α-quartz SiO₂, Ga–Ge defect pair (Ga_Si–Ge_Si), charge 0, spin 1/2, about C1 symmetry, nucleus: Ga with 4 O at 1.75 to 2.01 Å, part of the defect, 2.01 Å from the atom with the most spin by HSE06 (remark: HSE06, which gave the structure, may spread the hole too far) -> C_Q(⁶⁹Ga) 67.4 MHz, asymmetry of the EFG tensor 0.14, spin density integrated over the atom's Voronoi cell -0.008 electrons, l = 0 projected spin population in the atom's PAW sphere -0.003 electrons, PAW-sphere p spin population of the atom -0.008 electrons, d-orbital spin population in the atom's PAW sphere -0.001 electrons